Computed values

orthorhombic ZrMnIr [Imma, #74] by DFT (PBEsol) → cell parameter a 4.863 angstrom, b lattice parameter 5.305 angstrom, unit cell dimension c 7.185 angstrom, theoretical density 12.12 g cm⁻³, mean nearest-neighbour distance 2.626 angstrom, minimum distance from Ir to its nearest neighbors 2.542 angstrom
monoclinic Y$_4$Li$_4$Se$_3$STe$_4$ [Pm, #6] by r2SCAN meta-GGA (remark: doubtful) → CBM effective mass 1.02 mₑ
tetragonal Ag$_2$FeCuP$_2$O$_8$ [P$\bar{4}$, #81] by DFT-LDA → calculated VBM–CBM gap 0.00 eV
rhombohedral SnNBr [R$\bar{3}$m, #166] by rev-vdW-DF2 → volume per atom 19.2 Å^3/atom